Ni substituting for Al at the Σ3 (111)[1-10] symmetric tilt grain boundary in CsCl-type RhAl, most stable site, one solute atom per 0.61 nm² by DFT (r2SCAN) => distance between the nickel solute and its closest aluminum neighbor 2.23 angstrom, distance between the nickel solute and its closest rhodium neighbor 2.53 angstrom, atomic magnetic moment of the Ni solute, Hirshfeld partitioning 0.69 Bohr magnetons, Voronoi volume V_V of solute Ni 13.5 Å³